DFT results

1. trigonal La₂AgIn₃ intermetallic [P3m1, no. 156]: DFT (r2SCAN) 5d orbital population per La atom (occupied states) 2.1, occupied La 5d band centre relative to E_F -2.09 eV, 4f orbital population per La atom (occupied states) 0.1, occupied La 4f band centre relative to E_F -1.45 eV, 4d orbital population per Ag atom (occupied states) 9.7, occupied Ag 4d band centre relative to E_F -4.92 eV
2. rhombohedral lithium vanadium oxide (LiV₂O₄) [R3̄m, no. 166]: r2SCAN+U DOS(E_F) 0.071 per eV per atom